Simulation summary

r2SCAN predicts that Sb2GaAs3 (No. 156) has a calculated VBM–CBM gap of 0.00 eV.